Calculated properties

r2SCAN run on amorphous Ga-Zn oxide (Ga:Zn = 1:1), H atom (of a hydroxyl; nearest O at 1.028 and 1.52 Å; its O has Ga at 1.85 Å (which has 4 O), Ga at 1.88 Å (4 O)) at interstitial H (charge +1; as a hydroxyl; nearest metals Ga at 2.4 Å, Ga at 2.5 Å, Ga at 2.5 Å, Zn at 2.6 Å and Zn at 2.7 Å) (remark: such values missed their lab check, which had only other elements; a learned potential made the glass) finished: ²H quadrupole coupling constant C_Q = 0.137 MHz, electric field gradient asymmetry parameter = 0.17
HSE06 + transition-state theory with a kT/h prefactor run on normal Ge-Ge bond near the interface between Ge(001) and GeO₂, 1.1 Å into the Ge from interface 1, total charge +1, reaction: Ge-H-Ge → Ge-Ge + H on a nearby anion (remark: one path at one site in one model; more than one step, with one saddle converged; not checked against measurements) finished: lg(kf/s⁻¹), ZPE-corrected, at 125 °C = 0.4, lg(kf/s⁻¹), ZPE-corrected, at 400 °C = 5.7
HISS run on zinc-blende SiGe [F-43m], Cr on Si's site, an ordered alloy, net spin 2 μB at charge 0 and 3 μB at charge -1 (remark: may be a broken-symmetry spin state; such values missed their lab check) finished: vertical PL energy, conduction band electron captured by the defect at q = 0 = 0.46 eV, vertical electron photoionization energy of the defect in charge state -1 = 0.73 eV, vertical transition energy for radiative hole capture, initial charge state -1 = 0.62 eV, vertical hole photoionization energy of the defect in charge state 0 = 0.89 eV
harmonic transition-state theory on r2SCAN+rVV10//rev-vdW-DF2 run on surface reaction between N(CH₃)₂* and HCOOH* giving HN(CH₃)₂* and HCOO* on molybdenum (111) (remark: the same calculation in rev-vdW-DF2 missed its lab check on barriers) finished: log10(kf/s⁻¹) at 200 °C, per site at unit coverages = 7.6, log10(kf/s⁻¹) at 300 °C, per site at unit coverages = 8.4, log10(kf/s⁻¹) at 400 °C, per site at unit coverages = 9.0, log10 of the reverse rate coefficient in s⁻¹ per surface site at 300 °C, for unit coverages of the reacting species = 5.0
RPBE//r2SCAN+rVV10 run on initially bare monoclinic ZrO2(-111), after replacing 0.8 O per nm² by 2 Cl each, 1.33 nm² cell finished: vacuum level offset between the modified and unmodified surfaces (modified minus unmodified), referenced to the bulk-like region of the slab = 0.40 eV
r2SCAN-D4//PBE0-D3(BJ) run on the gas-phase reaction CF3C(O)CCOH → CF3C(O)CCO + H (remark: not checked against measurements) finished: enthalpy of reaction at 298 K = 254.5 kJ/mol
ωB97M(2)//PBE0-D3(BJ) run on gas-phase reaction TiCl3(OtBu) → TiCl3(OH) + Me2C=CH2 (remark: not checked against measurements) finished: single-step barrier height in enthalpy at 298 K = 153.9 kJ/mol
r2SCAN+rVV10 run on wurtzite ZnO with Mg on 66.7% of the cation sites, (0001) film at 0% biaxial strain, one quasi-random Mg32Zn16O48 cell, lowest unconstrained path found for polarization reversal in 48 formula units (remark: not checked against measurements) finished: barrier height for polarization switching = 59.2 meV per formula unit
r2SCAN+rVV10 run on clean p(2×2)-reconstructed Ge(100) surface with asymmetric (buckled) dimers after uptake of 6.3 H atoms/nm², reaction 1/2 H2(g) → H(surface), 1.28 nm² cell (remark: this method missed its lab check on metals) finished: mean energy change of the reaction on going from zero to this coverage = -0.66 eV, ΔEr averaged over the coverage interval starting at 4.7 nm⁻² and ending at this coverage = -0.70 eV
HSE06 on r2SCAN geometries run on amorphous In-Zn oxide (In:Zn = 1:3), Zn atom (bonded to 4 O at 1.95 to 2.02 Å) (the higher in coupling of 2 such), defect-free, quenched sample 2 (remark: such values missed their lab check; a learned potential made the glass) finished: QCC C_Q for Zn-67 = -12.1 MHz
rev-vdW-DF2 on r2SCAN+rVV10 geometries run on InGaZnO₄ glass, one H2O molecule (remark: not checked against measurements; a learned potential made the glass; for the intact gas, which may also react with the glass) finished: solution energy at the most stable site (relative to the free gas, negative if bound, median of 5 cells) = -0.50 eV
r2SCAN+rVV10 run on clean Ru(0001), reaction MoCl3* → MoCl2* + Cl* (further dissociation; following MoCl5 → MoCl4* + Cl* and then MoCl4* → MoCl3* + Cl*; the grafted Mo is bonded to four Ru of the surface), 1.01 nm² cell (remark: other bonds change too) finished: ΔZPE‡ from the initial state of the path = 0.00 eV
ωB97X-D3(BJ) run on ligand-exchange intermediate for TiBr₄(g) + AlCl₃(g) → TiBr₃Cl(g) + AlBrCl₂(g), singlet, with both the old and the new bonds finished: r_Ti–Br (bond cleaved in the reaction) = 2.57 angstrom, Mayer bond order of the reaction's scissile Ti–Br bond = 0.69, r_Al–Cl (bond cleaved in the reaction) = 2.20 angstrom, Mayer bond order of the reaction's scissile Al–Cl bond = 0.77, Ti–Cl distance (bond formed in the reaction) = 2.51 angstrom, Mayer bond order of the Ti–Cl bond formed in the reaction = 0.58
binary-encounter-Bethe (BEB) theory on Hartree-Fock orbitals with an ωB97M-V threshold run on gaseous NiCl2(PH3), name: dichloro(phosphine)nickel (remark: not checked against measurements; its ionization threshold is unsure; Hartree-Fock's electronic state may differ from DFT's) finished: k_ion (Maxwellian electrons, kBT = 2 eV) = 2.7e-16 m³/s, k_ion (Maxwellian electrons, kBT = 3 eV) = 2.5e-15 m³/s, k_ion (Maxwellian electrons, kBT = 5 eV) = 1.7e-14 m³/s, k_ion (Maxwellian electrons, kBT = 10 eV) = 9.2e-14 m³/s
B2GP-PLYP-D3(BJ)//ωB97X-D3(BJ) run on electron-impact cracking of C₂H₄ gas to C₂H₃⁺ + H + 2e⁻, parent molecule: ethylene (remark: this method's mean absolute error is over its lab check's limit) finished: minimum energy thermochemically required for the reaction at 0 K = 13.21 eV
rev-vdW-DF2 run on surface reaction CH₃NH(a) → CH₃(a) + NH(a) over Si-terminated PtSi(011) (axes b < a < c) (remark: not checked against measurements; the surface itself rearranges) finished: reaction energy relative to isolated adsorbed species, without coadsorbate interactions = -0.01 eV